First-principles data

Q: What does DFT (r2SCAN) give for RaAlBO3F2 in P-62c?
A: The aa component of the lattice thermal conductivity tensor at 300 K (BTE with r2SCAN force constants) is 3.51 W/m·K, the κL along b at 300 K (r2SCAN, phonon BTE) is 3.51 W/m·K, the κL along c at 300 K (r2SCAN-BTE) is 2.67 W/m·K, the phonon mean free path at 50% cumulative lattice thermal conductivity at 300 K (BTE, r2SCAN) is 44.5 nm, the average LTC at 300 K excluding isotope scattering, from r2SCAN Boltzmann transport calculations is 3.26 W/m·K and the τ_4ph⁻¹/τ_tot⁻¹ for heat-carrying modes (r2SCAN-BTE, T = 300 K) is 8.1 %.

Task: estimate the hybrid DFT (HSE06) result for Ag2BeGeO4 in Pc.
Answer: computed smallest valence-to-conduction band separation at the same k-point 2.48 eV, computed band gap including spin-orbit coupling 2.27 eV, crystal density 6.27 g/cm³ and decomposition energy (negative if stable) 27 meV per atom

As measured, Pd3Te2 (Cmcm) has a density of 9.87 g/cm³ (Rh3Te2 type, X-ray density, X-ray diffraction).
Q: What does DFT (r2SCAN) give for Pd3Te2 in Cmcm?
A: The crystal density is 9.62 g/cm³, the decomposition energy (negative if stable) is 63 meV per atom, the cohesive energy is 3.70 eV atom⁻¹ and the DOS(EF) is 0.52 per eV per atom.

Task: estimate the DFT (r2SCAN) result for HfZnN2 in P3m1.
Answer: r2SCAN-BTE phonon thermal conductivity at 300 K, maximised over all directions 9.46 W/m·K

Task: estimate the DFT (r2SCAN) result for TaMg2N3 in Cmc21.
Answer: crystal density 5.70 g/cm³, decomposition energy (negative if stable) 53 meV per atom and cohesive energy 5.56 eV atom⁻¹

Q: What does Meep, on r²SCAN+rVV10 give for Sn3Te2Se in Pnma (gap: own, wavelength: 248, period: 100, width: 30, height: 150)?
A: The wire-grid PER at 248 nm is 24.1 dB and the 248 nm transmittance as a wire-grid polarizer is 50 %.

Q: What does DFT (r2SCAN) give for chalcopyrite MgSiAs2?
A: The aa component of the lattice thermal conductivity tensor at 300 K (BTE with r2SCAN force constants) is 20.99 W/m·K, the κL along b at 300 K (r2SCAN, phonon BTE) is 20.99 W/m·K, the κL along c at 300 K (r2SCAN-BTE) is 21.45 W/m·K, the phonon mean free path at 50% cumulative lattice thermal conductivity at 300 K (BTE, r2SCAN) is 231.0 nm, the average LTC at 300 K excluding isotope scattering, from r2SCAN Boltzmann transport calculations is 21.38 W/m·K and the τ_4ph⁻¹/τ_tot⁻¹ for heat-carrying modes (r2SCAN-BTE, T = 300 K) is 10.5 %.

Task: estimate the DFT (r2SCAN) result for Pd13Te2 in C2/m.
Answer: volume 16 Å³/atom

Q: What does Boltzmann equation in r²SCAN, with Ca's mass set to 207.2 give for CaPbTe2 in R-3m (temperature: 300, mass of: Ca, mass: 207.2)?
A: The off-diagonal share of the phonon thermal conductivity at 300 K from r2SCAN Boltzmann transport with one atomic species assigned a different mass is 6.37 %, the relative weight of four-phonon processes in the scattering of heat-conducting phonons at 300 K after changing the mass of one atomic species (r2SCAN Boltzmann transport) is 15.0 %, the κ-weighted median phonon MFP at 300 K with mass substitution on one element (Boltzmann transport, r2SCAN meta-GGA) is 14.2 nm, the κph,a (300 K, r2SCAN BTE, modified mass for one atomic species) is 1.73 W/m·K, the r2SCAN lattice thermal conductivity κ_lat in the b direction at 300 K from the Boltzmann transport equation with one element's mass altered is 1.73 W/m·K and the κL along c at 300 K (r2SCAN BTE, mass of one atomic species changed) is 1.85 W/m·K.

Q: What does r²SCAN+rVV10 give for Te4O9 in R-3?
A: The r2SCAN-BTE phonon thermal conductivity at 300 K, maximised over all directions is 3.43 W/m·K.

Task: estimate the r²SCAN, from the optical spectrum result for AlGa2Y6 in Pnma (wavelength: 555, thickness: 200).
Answer: ωp,intra 1.57 eV

Q: What does DFT (r2SCAN) give for Er7FeI12 in R-3?
A: The G is 12 GPa and the elastic modulus is 30 GPa.

Q: What does DFT (r2SCAN) give for InSiO3 in P-31m?
A: The computed smallest valence-to-conduction band separation at the same k-point is 2.66 eV.

Task: estimate the r²SCAN, with independent particles result for Hg2AcO in P4/nmm.
Answer: film extinction coefficient at 248 nm 1.55 and refractive index n of the film at 248 nm 0.90

Q: What does DFT (r2SCAN) give for Cd2SeS in Pna21 (temperature: 300)?
A: The r2SCAN-BTE phonon thermal conductivity at 300 K, maximised over all directions is 7.34 W/m·K, the average LTC at 300 K excluding isotope scattering, from r2SCAN Boltzmann transport calculations is 6.90 W/m·K, the τ_4ph⁻¹/τ_tot⁻¹ for heat-carrying modes (r2SCAN-BTE, T = 300 K) is 33.3 %, the phonon mean free path at 50% cumulative lattice thermal conductivity at 300 K (BTE, r2SCAN) is 231.1 nm, the aa component of the lattice thermal conductivity tensor at 300 K (BTE with r2SCAN force constants) is 6.93 W/m·K and the κL along b at 300 K (r2SCAN, phonon BTE) is 6.05 W/m·K.

Q: What does Meep, on r²SCAN+U with the gap of HSE06 give for CoAl2O4 in Fd-3m?
A: The wire-grid PER at 248 nm is 0.1 dB and the 248 nm transmittance as a wire-grid polarizer is 99 %.

Q: What does r²SCAN with independent particles and HSE06's gap give for Ga2BaGeS6 in P1?
A: The Abbe number is 17.4, the variation of the optical absorption onset with polarisation is 0.11 eV, the high-frequency dielectric constant ε∞ in the independent-particle approximation is 5.31, the maximum theoretical power conversion efficiency (PCE) of a solar absorber layer 500 nm thick is 0.7 % and the absorption coefficient at 589 nm is 0.00 per μm.

Task: estimate the DFT (r2SCAN) result for TiZrC in Imma.
Answer: color coordinate difference a* − b* -9.9

Task: estimate the r²SCAN+rVV10 result for Li2B3O4F3 in P212121.
Answer: G 19 GPa and elastic modulus 49 GPa

Q: What does DFT (r2SCAN) give for VPrGe3 in P63/mmc?
A: The crystal density is 7.00 g/cm³, the decomposition energy (negative if stable) is -9 meV per atom and the DOS(EF) is 0.14 per eV per atom.

Q: What does r²SCAN+rVV10 give for ordered ZnSe0.75S0.25 in R3m?
A: The G is 31 GPa and the elastic modulus is 81 GPa.

Task: estimate the strained cells' levels (r²SCAN, without spin-orbit coupling) result for GaAlN2 in Pna21 (temperature: 600, bands: hse06, carriers: holes, doping: 19).
Answer: DP constant for holes 3.5 eV

Q: What does Meep, on r²SCAN with the gap of HSE06 give for CoBaO2 in P3121?
A: The wire-grid PER at 365 nm is 3.6 dB and the 365 nm transmittance as a wire-grid polarizer is 87 %.

Q: What does DD-RSH-CAM with spin-orbit coupling give for TiZrPb2O6 in P4mm?
A: The computed energy gap is 3.6 eV.

Task: estimate the r²SCANh result for P2-CoNaO2 in P63/mmc.
Answer: volume 9 Å³/atom

Q: What does DFT (r2SCAN) give for Cu2CdSn3S8 in R-3m (no spin)?
A: The volume is 22 Å³/atom.

Task: estimate the r²SCAN+rVV10, with independent particles result for ThAsSe in P4/nmm.
Answer: film extinction coefficient at 248 nm 2.35 and refractive index n of the film at 248 nm 2.61

Task: estimate the r²SCAN+rVV10 result for La5Si2Bi2 in Cmce.
Answer: magnetic moment per atom 0.2 μB/atom

Task: estimate the r²SCAN+rVV10 result for Mo2TaO6 in P42/mnm.
Answer: maximum local moment m_max 0.98 Bohr magnetons, saturation magnetization 0.00 T and energy of the lowest non-ferromagnetic order relative to the ferromagnetic state -82 meV per magnetic atom

Q: What does PBE0 give for ErNaF4 in I41/amd?
A: The electronic contribution to the dielectric constant is 2.10, the lowest zone-center optical phonon frequency is -33 cm^-1 and the highest phonon frequency at Γ with the non-analytical term correction is 476 cm^-1.

Task: estimate the r²SCAN+rVV10 result for MnP-type ZrTe in Pnma.
Answer: magnetic moment per atom 0.0 μB/atom

Q: What does r²SCAN+U give for FeTe6O13 in R-3?
A: The crystal density is 5.88 g/cm³ and the decomposition energy (negative if stable) is 2 meV per atom.